Calculated properties

perovskite-phase SrTiO<sub>3</sub> with Ge occupying 1 of the Ti sites in 4 formula units, stress-free, space group P4/m
functional: LDA
remark: not checked against measurements
calculated band gap: 2.04 eV

Zn/Zr co-doped zinc-blende GaN (25% Zn and 25% Zr, as fractions of cation sites), stress-free, one quasi-random Ga24Zn12Zr12N48 cell
functional: HSE06 on r²SCAN+rVV10 geometries
remark: this method missed its lab check
calculated band gap (counting any defect levels): 2.40 eV

RP Ca<sub>3</sub>Ti<sub>2</sub>O<sub>7</sub>, (001) film at 0% biaxial strain, space group Cmc21
functional: HSE06 on r²SCAN+rVV10 geometries
remark: not checked against measurements
calculated band gap: 4.10 eV

180° domain boundary on (21-30) in wurtzite ZnSe, an IDB* with a kink every 2½ cells, whose step moves those kinks
functional: HSE06 on r²SCAN+rVV10 geometries
remark: not checked against measurements; small changes of the gap are unreliable
calculated band gap (of a single domain, on the supercell's k-mesh): 2.38 eV
calculated band gap (with the walls, on the supercell's k-mesh): 2.42 eV
valence band edge relative to a single domain's: -0.01 eV
conduction band edge relative to a single domain's: 0.03 eV

m-Hf<sub>0.5</sub>Zr<sub>0.5</sub>O<sub>2</sub> (space group P21/c) with substitutional La at 6.25% and Ti at 3.12% of cation sites plus charge-compensating vacancies at 1.56% of O sites, stress-free, one quasi-random Zr15Hf14La2TiO63 cell
functional: HSE06
remark: not checked against measurements
calculated band gap (counting any defect levels): 4.45 eV

polar orthorhombic (Pca21) ZrO2 with Ca on 3.12% of the cation sites and compensating vacancies on 1.56% of the O sites, (111) film at 0% biaxial strain, one quasi-random Zr31CaO63 cell, uniform polarization reversal with oxygen crossing the cation planes, through Pbcm
functional: HSE06 on r²SCAN+rVV10 geometries
calculated band gap (at the transition state): 4.82 eV

wz-GaN:Zn,Nb with 16.7% Zn and 8.33% Nb as percentages of all cation sites, stress-free, one quasi-random Ga36Zn8Nb4N48 cell
functional: PBEsol
remark: the same calculation in HSE06 missed its lab check
calculated band gap (counting any defect levels): 1.17 eV

Gd,F-codoped t-Hf<sub>0.5</sub>Zr<sub>0.5</sub>O<sub>2</sub> (P42/nmc) with 6.25% Gd on the cation sublattice and 3.12% F on the anion sublattice, stress-free, one quasi-random Hf15Zr15Gd2O62F2 cell
functional: r2SCAN
remark: not checked against measurements; the tetragonal cell has distorted in this method; 4f levels left out
calculated band gap (counting any defect levels): 4.67 eV